Calculated properties

| formula | space group | system | method | remark | result | experiment |
|---|---|---|---|---|---|---|
| InGa3Al2As2Sb4 | No. 1 | P1-ordered, unlike-pair fraction 43% | HSE06 | - | D_calc 5.062 g/cm^3; mean distance to the closest neighbouring atom 2.544 Å; a-axis length 7.417 Å; lattice parameter b 9.569 Å; unit-cell edge length c 9.577 Å | - |
| NpCo2 | No. 227 | +2.25% equibiaxial strain in (001) | PBEsol | - | D_calc 14.83 g/cm^3; mean distance to the closest neighbouring atom 2.518 Å; minimum distance from Np to its nearest neighbors 2.764 Å; largest Np–ligand distance in the first coordination shell 2.957 Å; lattice strain perpendicular to the (001) planes -1.865 % | - |
| V2PdPtGe2 | Pmc21 | - | PBEsol | not the ground state | D_calc 10.48 g/cm^3; mean distance to the closest neighbouring atom 2.465 Å; a-axis length 3.904 Å; lattice parameter b 7.405 Å; unit-cell edge length c 6.014 Å; mean distance d_avg of the 15 nearest atoms from the V site 2.924 Å | - |
| NbRu4Al3 | No. 65 | - | r2SCAN | - | D_calc 8.623 g/cm^3; mean distance to the closest neighbouring atom 2.604 Å; a-axis length 6.049 Å; lattice parameter b 12.17 Å; unit-cell edge length c 6.051 Å; mean distance d_avg of the 8 nearest atoms from the Nb site 2.651 Å | - |
| Sr4TiCoO8 | No. 65 | pressure: 4 GPa | r2SCAN | - | D_calc 5.459 g/cm^3; mean distance to the closest neighbouring atom 2.064 Å; volume strain εV -2.702 % | - |
| MnCo3Te2Se2 | No. 35 | - | PBEsol | - | D_calc 7.084 g/cm^3; mean distance to the closest neighbouring atom 2.316 Å; a-axis length 7.408 Å; lattice parameter b 7.682 Å; unit-cell edge length c 5.312 Å; mean distance d_avg of the 6 nearest atoms from the Co site 2.457 Å | - |
| SnPd2Te3Se3 | No. 156 | - | r2SCAN | - | D_calc 6.984 g/cm^3; mean distance to the closest neighbouring atom 2.688 Å; a-axis length 3.961 Å; unit-cell edge length c 16.65 Å; mean distance d_avg of the 6 nearest atoms from the Sn site 2.844 Å | - |
| LaPt2Ge2 | No. 139 | - | PBEsol | - | D_calc 11.69 g/cm^3; mean distance to the closest neighbouring atom 2.680 Å; a-axis length 4.357 Å; unit-cell edge length c 10.10 Å; mean distance d_avg of the 16 nearest atoms from the La site 3.332 Å | a = 4.412, c = 9.923 Å (CeAl2Ga2 type) |
| RuC | Immm | - | r2SCAN | - | D_calc 8.823 g/cm^3; mean distance to the closest neighbouring atom 1.728 Å; a-axis length 3.552 Å; lattice parameter b 4.415 Å; unit-cell edge length c 5.429 Å; d_avg (C site to first-shell neighbours) 1.433 Å | - |
| Ni2AgCu3 | No. 123 | - | r2SCAN | - | D_calc 9.554 g/cm^3; mean distance to the closest neighbouring atom 2.481 Å; a-axis length 2.691 Å; unit-cell edge length c 9.985 Å; mean distance d_avg of the 12 nearest atoms from the Ni site 2.523 Å | - |
| W2Pb2S5Se3 | No. 156 | - | r²SCAN+rVV10 | - | D_calc 7.305 g/cm^3; mean distance to the closest neighbouring atom 2.588 Å; a-axis length 3.570 Å; unit-cell edge length c 24.29 Å; mean distance d_avg of the 6 nearest atoms from the Pb site 2.659 Å | - |
| MgAg2Zn | No. 123 | - | r2SCAN | - | D_calc 7.609 g/cm^3; mean distance d_avg of the 12 nearest atoms from the Zn site 2.880 Å | - |
| VPt3Se6Te2 | No. 156 | - | rev-vdW-DF2 | - | D_calc 8.653 g/cm^3; mean distance to the closest neighbouring atom 2.582 Å; a-axis length 3.808 Å; unit-cell edge length c 20.86 Å; mean distance d_avg of the 6 nearest atoms from the V site 2.581 Å | - |
| HfSnO4 | No. 30 | - | PBEsol | - | D_calc 8.332 g/cm^3; mean distance to the closest neighbouring atom 2.030 Å; a-axis length 5.207 Å; lattice parameter b 4.860 Å; unit-cell edge length c 5.689 Å; mean distance d_avg of the 7 nearest atoms from the Sn site 2.253 Å | - |
| Na2Bi2O2SSe | No. 35 | ordered, space group Cmm2 | r2SCAN | - | D_calc 6.575 g/cm^3; mean distance to the closest neighbouring atom 2.533 Å; a-axis length 5.717 Å; lattice parameter b 17.14 Å; unit-cell edge length c 9.387 Å | - |
| PbCd2Te3 | No. 156 | - | HSE06 | - | D_calc 5.773 g/cm^3; mean distance to the closest neighbouring atom 2.887 Å; a-axis length 4.659 Å; unit-cell edge length c 24.93 Å; d_avg (Te site to first-shell neighbours) 2.914 Å | - |